Calculated properties

SmZn12 (space group I4/mmm); DFT (r2SCAN); 5d-projected electron count per Sm site in the occupied bands: 3.4; centroid of the occupied Sm 5d PDOS (EF = 0): -2.19 eV; 3d-projected electron count per Zn site in the occupied bands: 10; centroid of the occupied Zn 3d PDOS (EF = 0): -7.80 eV